First-principles data

| crystal | space group | case | theory | remark | result |
|---|---|---|---|---|---|
| uncovered (0001) face of ruthenium | - | band of the rock of CH3 bonded to N (the 2nd highest in wavenumber of 3 such; one mode per cell) at the reacting site before the step NMe2* → MeN=CH2* + H* (earlier: NMe2 is adsorbed alone), 1.0 nm² surface cell | r2SCAN+rVV10 | such values missed their lab check in r2SCAN+rVV10 | harm. freq. 1112 cm-1; harmonic frequency with H replaced by D 910 cm-1 |
| hydrolysis of GeH(SiH3)(OH)–SiH3 (a cluster mimicking SiGe) at the Ge–Si bond promoted by NH3(aq) | - | 3 additional explicit water molecules, 1 M etchant, direct pathway without an adduct, not the lowest path found | r2SCAN-D4/SMD//B3LYP-D4 | this method missed its lab check; ωB97M-V's barriers for Ge and SiGe are far above those from measured etch rates | ΔG‡(25 °C, largest rise from reactants or any earlier minimum) 117.5 kJ mol⁻¹ |
| 2H-phase MoTe2 (P63/mmc) with 4.17% Hf-for-Mo substitution (dopant concentration 5.4×10²⁰ cm⁻³) | - | 3D bulk layered phase, charge-neutral ordered dopants, undoped r2SCAN+rVV10 cell, mm2 dopant site, no spin-orbit | TASK on r2SCAN+rVV10 geometries | not checked against measurements; another form is close in energy, and other methods may prefer it | net magnetic moment per dopant 2 μB; μ(Hf) 0.11 μB; spin magnetic moment on the atoms coordinating Hf -0.17 μB |
| InAl3P4 | P-43m | interstitial Mg, an ordered alloy, with the pure elements as reservoirs | rev-vdW-DF2 with HSE06 band edges | a lower state may be missing; not checked against measurements | formation energy (EF = Eg/2) 1.15 eV; defect charge state q (EF at midgap) 2 e |
| wz-GaN:Li,Ti with 12.5% Li and 25% Ti as percentages of all cation sites | - | zero stress, one Ga30Ti12Li6N48 SQS supercell, best unconstrained minimum-energy path found for switching 48 f.u. | r2SCAN+rVV10 | not checked against measurements | ferroelectric switching energy barrier 65.1 meV per formula unit |
| Σ3 (22-1)/(001)[1-10] asymmetric tilt grain boundary in fcc Cu | - | T = 0 K, tension ⊥ GB, fixed transverse cell, 42-site bicrystal, min. width 2.5 Å, GB–GB distance 13 Å, E_cut = 450 eV | RPBE | not checked against measurements; usually a few % past an instability | ideal tensile strength (ITS, max. normal stress) 16.0 GPa |
| gaseous Cr(C6H6) | - | name: (benzene)chromium | ωB97M-V//ωB97X-D3(BJ) | - | Cr 4s component of the MO emptied upon vertical ionization 92 %; r.m.s. radius of the orbital that loses an electron on vertical ionisation 2.0 Å |
| uncovered (110) face of molybdenum | - | band of the C-C stretch of CH3 bonded to C (mixed with the bend of CH bonded to two C and two Mo; C-C stretch of C bonded to three C and Mo; one mode per cell) at the reacting site after the step Pt(MeCp)Me3 → Pt(MeCp)Me2* + Me*, 1.1 nm² surface cell | rev-vdW-DF2 | other bonds also changed, which the equation doesn't show; the product may have lower forms | bond length averaged over the stretching bonds 1.503 Å |
| decomposition of adsorbed HCOOH to adsorbed HCO and adsorbed OH on Ir(111) with 7.8 preadsorbed Cl atoms per nm² | - | supercell area of 1.03 nm² | r2SCAN+rVV10//rev-vdW-DF2 | the same calculation in rev-vdW-DF2 missed its lab check on clean surfaces' barriers; the layer rearranges into a higher form than its reference, and a lower one may exist; the search may have missed a lower arrangement of the layer | activation energy from the adsorbed reactant 0.99 eV; Ea of the reverse step, with the products adsorbed apart as the reference 0.37 eV; transition-state energy relative to the gas-phase reactant 0.64 eV |
| amorphous indium gallium zinc oxide with an atomic ratio of In:Ga:Zn = 2:1:3 | - | nearest metal to an H on metal at an O vacancy holding one H (charge +1) | r2SCAN ΔSCF | not checked against measurements; a learned potential made the glass | 1σ spread of the Ga 2p core-level binding-energy shift over 4 sites where that atom is Ga 0.11 eV |
| ZnO | - | substitutional Rh impurity at the Zn site, neutral defect with 3 unpaired electrons, concentration 1 × 10²⁰ cm⁻³, directionally averaged | HSE06 (partly with r2SCAN force constants) + T-matrix and Boltzmann transport | the same calculation in r2SCAN missed its lab check; leaves out scattering by the defect's spin or reorientation | phonon thermal conductivity at 200 K 55.5 W m-1 K-1; phonon thermal conductivity at 400 K 27.1 W m-1 K-1; phonon thermal conductivity at 600 K 17.6 W m-1 K-1 |
| gas-phase oxidative insertion of Rh(Me-amd)(CO)2 into HF to form RhH(Me-amd)F(CO)2 | - | Me-amd: N,N'-dimethylacetamidinate | ωB97M-V//ωB97X-D3(BJ) | this method missed its lab check on transition metals' reaction enthalpies; a species has a lower, rearranged form | ΔrH(298 K) 53.0 kJ mol⁻¹; ΔG_rxn (100 °C, 1 bar) 107.3 kJ mol⁻¹; ΔG_rxn (200 °C, 1 bar) 121.8 kJ mol⁻¹; ΔG_rxn (300 °C, 1 bar) 136.2 kJ mol⁻¹; ΔG_rxn (400 °C, 1 bar) 150.5 kJ mol⁻¹ |
| bare NiSi (010) substrate (Pnma axes, b < a, c) | - | intact adsorbed Zr(NEtMe)4, areal coverage of 0.44 per square nanometer | r2SCAN on r2SCAN+rVV10 geometries | the thin slab distorts; the surface is metastable, as it has a lower form; partly dissociated, with a bond stretched by over 18% | electron work function (EWF) with adsorbate 3.65 eV |
| amorphous ZrF4 | - | reaction Zr(acac)2* + F* + Hacac(g) → Zr(acac)3* + HF(g) at a top Zr atom (originally bonded to 6 F), 1.39 nm² cell | RPBE//r2SCAN+rVV10 | not checked against measurements; a state may be metastable; crowded by its periodic images; one site of one small amorphous model | ligand uptake energy (negative = exothermic) 1.92 eV |
| amorphous Ga-Zn oxide (Ga:Zn = 2:1) | - | Ga atom (neighbours O at 1.86, 1.97, 2.04 and 2.09 Å; H at 1.60 Å; nearest metal Zn at 2.91 Å; 1.6 Å from the defect) at an O vacancy holding two H (charge 0; as two H on metals; the missing O was bonded to 2 Ga and 2 Zn; nearest metals Zn at 1.7 Å, Ga at 2.0 Å, Ga at 2.2 Å, Zn at 2.4 Å and Zn at 3.5 Å) | LAK on r2SCAN geometries | such values missed their lab check; a learned potential made the glass | ⁷¹Ga quadrupole coupling constant (C_Q) -18.0 MHz; electric field gradient asymmetry parameter 0.76 |
| TS3 of the aqueous Si(NH2)2(OH)-NHSiH3 + HF reaction (Si–N cleavage, cluster model of SiN_x) | - | no further explicit waters, etchant at 1 mol/L, associative path; at this point: Si-N breaks | B3LYP-D4/C-PCM | - | d(Si–N) for the bond to the leaving group 2.464 Å; imag. freq. (abs. value) 127 cm-1 |
| F-covered (15.3 per nm²) rearranged C54-TiSi2(001), starting from the bare surface | - | reaction 1/2 F2(g) → F(surface), 1.57 nm² supercell | RPBE//r2SCAN+rVV10 | not checked against measurements; a rebuilt layer, which a real surface needn't reach | mean ΔE_rxn from zero up to this coverage -3.78 eV; incremental reaction energy, averaged from 11.5 per nm² up to this coverage -3.62 eV |
| hydrolysis of Si-O in the Si(OH)2-O linkage of the Si(OH)2O(SiH2O) ring (cluster model of strained SiO2) by water with NH3 assisting, in aqueous solution | - | extra explicit waters: 3, etchant: 1 M, mechanism: associative | ωB97M-V/C-PCM//B3LYP-D4 | this method missed its lab check | ΔG‡(25 °C, largest rise from reactants or any earlier minimum) 23.5 kJ mol⁻¹; decadic logarithm of the Eyring–Polanyi rate per bond in s⁻¹ at 25 °C with etchant at 1 mol dm⁻³ 8.7 |
| aqueous cleavage of the Si-C bond of the corner unit SiH-CH2 of the Si4(CH2)6 cage, H-terminated at its other corners (cluster model of SiC), by OH⁻ | - | 3 extra explicit H2O, [etchant] = 1 M, direct route, no adduct | LC-ωPBE-D3(BJ)/SMD//B3LYP-D4 | this method missed its lab check; the change with temperature is unreliable | decadic logarithm of the Eyring–Polanyi rate per bond in s⁻¹ at 80 °C with etchant at 1 mol dm⁻³ -10.3 |
| the gas-phase dissociative ionization e⁻ + GaCl2(hfac) → GaCl2⁺ + hfac + 2 e⁻ | - | hfac: hexafluoroacetylacetonato | r2SCAN-D4//ωB97X-D3(BJ) | not checked against measurements | thermochemical onset at 0 K 12.60 eV |
| pyridine adsorbed on 4H-SiC(000-1), with one H on each top C atom | - | associative (non-dissociative) adsorption at 1.02 nm⁻² | rev-vdW-DF2//r2SCAN+rVV10 | not checked against measurements | binding energy to the surface (negative if bound) -0.38 eV |
| ZrC | Fm-3m | In diffusion via vacancies, substitutional on the C site, paired with a C vacancy, chemical potentials limited by the elemental phases or spontaneous vacancy formation, competing compounds neglected | optB86b-vdW on r2SCAN geometries | the same calculation in r2SCAN missed its lab check; diffusion in real samples may be far faster | activation energy of diffusion with equilibrium vacancies, Zr-rich 3.32 eV; activation energy of diffusion with equilibrium vacancies, C-rich 4.51 eV |
| a shorted capacitor of polar (Pca21) Hf0.5Zr0.5O2 (001) between O-ended RuO2(100) electrodes | - | 8 cation planes thick, ordered alloy, rutile RuO2 strained to fit the film, abrupt single-domain model, polarization counted from cubic fluorite, with 1/2 O added for each outermost cation at its top interface, at the top electrode | TASK on r2SCAN+rVV10 geometries | the same calculation in r2SCAN+rVV10 missed its lab check; sensitive to spin; includes any change in the interface's bonding | electron barrier change ΔΦn upon polarization switching (away from the electrode minus toward it) 0.02 eV |
| gaseous Ti(CF3)4 | - | name: tetrakis(trifluoromethyl)titanium | binary-encounter-Bethe (BEB) theory on G0W0 levels//ωB97X-D3(BJ) | not checked against measurements | total ionization cross section at an incident electron energy of 200 eV 21.2 Å²; total ionization cross section at an incident electron energy of 500 eV 14.2 Å²; total ionization cross section at an incident electron energy of 1000 eV 9.10 Å² |
| the aqueous cleavage of the Si-O bond of Si(OSiH3)3-OSiH3 (a cluster model of SiO2) by H3PO4 with H3O⁺ | - | 3 further explicit waters, etchant at 1 mol/L, its parts already together, associative path | B3LYP-D4/C-PCM | this method missed its lab check | ΔG(lower → upper point) at T = 25 °C using the barrier-determining pair from ωB97M-V 74.9 kJ mol⁻¹ |
| monoclinic ZrO2 | P21/c | substitutional Ga impurity at the Zr site, charge +1, spin 1, about C1 symmetry, nucleus: O with 2 Zr at 2.06 to 2.11 Å and 1 O at 2.32 Å, 3.04 Å from the atom with the most spin | DD-PBE0 on HSE06 geometries | a lower, rearranged state exists | isotropic part of the ¹⁷O hyperfine tensor -20.4 MHz; anisotropic part b of the ¹⁷O hyperfine interaction (A∥ = a_iso + 2b) -52.4 MHz; quadrupolar coupling constant χ of oxygen-17 -11.9 MHz; integrated spin magnetization in the atom's Voronoi volume 0.676 electrons |
| monoclinic (P21/c) ZrO2 with uncompensated vacancies on 3.12% of the O sites | - | clamped to the polar phase's (001) plane at -2% biaxial strain, in its own lowest orientation, Zr32O62 cell | r2SCAN+rVV10 | not checked against measurements | film energy relative to the polar orthorhombic phase (Pca2_1) film -20.6 meV per formula unit |
| Ge(001) with an overlayer of GeO2 | - | Ge atom (bonded to 4 O at 1.71 to 1.85 Å; 2.3 Å from the defect's centre; 3.3 Å into the amorphous GeO2 from the interface) at interstitial H (charge +1; 1.7 Å into the amorphous GeO2 from the interface) in a stack | HSE06 ΔSCF | atoms' shifts narrowly missed their lab check; one small model of the interface | defect-induced shift in the Ge 2p binding energy of the same atom 1.15 eV |
| reaction CH3* → CH2* + H* on Si-terminated TaSi2(10-12) precovered with 7.9 CH3 per nm² | - | supercell area of 1.53 nm² | r2SCAN+rVV10//rev-vdW-DF2 | the same calculation in rev-vdW-DF2 missed its lab check on clean surfaces' barriers; the surface itself rearranges; the layer rearranges into a higher form than its reference, and a lower one may exist; the layer has a lower arrangement that the search missed | activation energy from the adsorbed reactant 0.64 eV |
| amorphous In-Ga-Zn oxide (In:Ga:Zn = 1:2:1) | - | O atom (bonded to 3 Ga; 1.65 Å from the defect) at interstitial H (charge +1; as a hydroxyl; nearest metals Ga at 2.3 Å, In at 2.6 Å, Ga at 2.8 Å, Ga at 2.8 Å and Ga at 2.9 Å) | HSE06 on r2SCAN geometries | such values missed their lab check; a learned potential made the glass | ¹⁷O quadrupolar coupling constant C_Q 3.04 MHz |
| the aqueous cleavage of the Si-N bond of Si(NH2)2(OH)-NH2 (a cluster model of silicon nitride) by HF with H3PO4 | - | 3 further explicit waters, etchant at 1 mol/L, its parts already together, an alternative to the lowest path found, associative path | ωB97M-V/C-PCM//B3LYP-D4 | this method missed its lab check; ωB97M-V's Si-N barriers are far below those from measured etch rates | ΔG‡(25 °C, largest rise from reactants or any earlier minimum) 56.9 kJ mol⁻¹ |
| antipolar orthorhombic (Pbca) Hf0.5Zr0.5O2 co-doped with 6.25 cat.% Sc and 3.12 cat.% W | - | fully relaxed, single Zr15Hf14Sc2WO64 SQS | r2SCAN+rVV10 | - | effective coordination number around Sc 6.8; mean bond distance of Sc to its bonded neighbours 2.165 Å; effective coordination number around Hf 6.8; mean bond distance of Hf to its bonded neighbours 2.133 Å; effective coordination number around Zr 6.8; mean bond distance of Zr to its bonded neighbours 2.145 Å |